Computed values

Al6C9Hf5 (R-3m) by DFT (r2SCAN) → bulk modulus 210 GPa
Nd2O5PdPt (P42/m) by DFT (r2SCAN) → density 9.12 g/cm³, energy above competing phases -7 meV/atom
KMoSbO5 (P21/c) by r2SCAN+rVV10 → bulk modulus 31 GPa
BrNbO2 (Pnma) by r2SCAN+rVV10 → density 4.91 g/cm³, energy above competing phases -11 meV/atom, cohesive energy 5.86 eV/atom
AgIrRa6 (R3) by DFT (r2SCAN) → density 5.93 g/cm³, cohesive energy 2.48 eV/atom, states at Fermi level 0.342 per eV per atom
BiLa2NaSeTe (01-14) (P-3m1) by r2SCAN+rVV10 → surface energy 0.51 J/m²
AuO3Sr2 (C2/m), gap: HSE06, wavelength: 589, thickness: 500 by an independent-particle absorption spectrum with spin-orbit coupling (r2SCAN, with HSE06's shift) → calculated height of the onset of absorption above the band gap with spin-orbit coupling 0.10 eV, refractive index at 589 nm with spin-orbit coupling 3.06, birefringence at 589 nm with spin-orbit coupling 1.898
CsRbCdSiSe4 (I222) by r2SCAN+rVV10 → net moment 0.00 μB per atom
beta-CW by DFT (r2SCAN) → spin polarisation of the current, negative for the minority spin 0.00 %, lowest plasma frequency of any direction 9.63 eV, highest plasma frequency of any direction 9.63 eV, resistivity times mean free path 4.7 10⁻¹⁶ Ω m², resistivity times mean free path, along the best axis 4.7 10⁻¹⁶ Ω m², resistivity times mean free path, along the worst axis 4.7 10⁻¹⁶ Ω m²
F5LuZn (C2/c) by PBE0, of the electrons alone, at long wavelengths → birefringence 0.017, refractive index 1.351
δ-NTi by linear response in r2SCAN → electron-phonon coupling λ 0.75
Sr2RuC18H18Br2Cl4 (P-1) by r2SCAN+rVV10 → density 2.57 g/cm³, energy above competing phases 85 meV/atom, cohesive energy 4.89 eV/atom
Cs4Hg3ZnIn4Te12 (C2/c), (110) surface by DFT (r2SCAN) → surface energy 0.21 J/m²
KHg2NbMo2Te3Se3 (P31m) by r2SCAN+rVV10 → net moment 0.00 μB per atom
antiperovskite CNi3Zn by DFT (r2SCAN) → density 8.10 g/cm³, energy above competing phases 108 meV/atom, cohesive energy 4.65 eV/atom, states at Fermi level 0.89 per eV per atom
Cl6GeRb2 (Fm-3m) by DD-RSH-CAM with spin-orbit coupling → calculated excess of the least direct gap over the band gap by DD-RSH-CAM 0.00 eV
Au3NV2 (P-3m1) by DFT-PBEsol → energy of formation -0.55 eV per atom
BO3P (R3) by GW (G0W0 from r2SCAN) → calculated band gap 7.18 eV
CdV4O11 (C2/m) by Boltzmann equation in the hybrid HSE06 (remark: relaxed again to a c axis 18% longer than its try's) → mean width of the phonons, as a share of their frequency, in HSE06 at 300 K 10.0 %
B4S7Sr (Pmn21) by DFT (r2SCAN) → volume 16.2 Å³ per atom
Li3Sb2Y (P-3m1) by r2SCAN+rVV10 → bulk modulus 48 GPa
O4Sc2Sn (Pnma) by DFT (r2SCAN) → volume 12.8 Å³ per atom
AlAs4CuGeSi (I-4), wavelength: 193 by HSE06 with independent particles → absorption coefficient at 193 nm on HSE06's bands 173.59 per μm, electronic permittivity by independent particles on HSE06's bands 10.97
MgCd5As4 (I41/a), temperature: 300 by Boltzmann equation in r2SCAN+rVV10 → mean lattice thermal conductivity at 300 K by the Boltzmann equation in r2SCAN 0.49 W/(m K), lattice thermal conductivity in its worst direction at 300 K by the Boltzmann equation in r2SCAN 0.45 W/(m K), ratio of the best direction's lattice thermal conductivity to the worst's at 300 K by the Boltzmann equation in r2SCAN 1.15, mean width of the phonons, as a share of their frequency, in r2SCAN with dispersion forces at 300 K 5.3 %, share of the lattice thermal conductivity that is tunnelling between modes in r2SCAN with dispersion forces at 300 K 51 %
Pb4Zr3TiO12 (Cm) by hybrid DFT (HSE06) → calculated band gap with spin-orbit coupling 3.77 eV, density 7.84 g/cm³
Cd3Se4 (P-421m) by r2SCAN+D4 → energy of formation -0.57 eV per atom
IrOs3Ta2Zn2 (P-4m2) by DFT (r2SCAN) → volume 14.8 Å³ per atom
HfOTi2 (Cmmm) by DFT (r2SCAN) → shear modulus 108 GPa, Young's modulus 264 GPa
AlAsCdGe3SSi3 (R3m), temperature: 300 by Boltzmann equation in r2SCAN → mean lattice thermal conductivity in r2SCAN at 300 K 19.6 W/(m K), lattice thermal conductivity in its worst direction at 300 K by the Boltzmann equation in r2SCAN 8.25 W/(m K), ratio of the best direction's lattice thermal conductivity to the worst's at 300 K by the Boltzmann equation in r2SCAN 3.06, mean width of the phonons, as a share of their frequency, at 300 K by the Boltzmann equation in r2SCAN 0.64 %, share of the lattice thermal conductivity that is tunnelling between modes at 300 K by the Boltzmann equation in r2SCAN 0.40 %
C3Th2 (I-43d) by DFT (r2SCAN) → mean ε2 of the transitions between bands from 800 to 2500 nm 30.2, mean absorption of a small sphere in water from 700 to 1350 nm 6.6 μm² per μm³, mean absorption of a small sphere in water from 400 to 700 nm 16.1 μm² per μm³
Cl6CuRb2Sc (Fm-3m), temperature: 300, bands: hse06, carriers: electrons, doping: 19 by r2SCAN's bands fitted to HSE06's (with spin-orbit coupling) → band gap of the bands used, in HSE06 with spin-orbit coupling 3.72 eV
Mg3N2 (R-3c) by DFT (r2SCAN) → net moment 0.00 μB per atom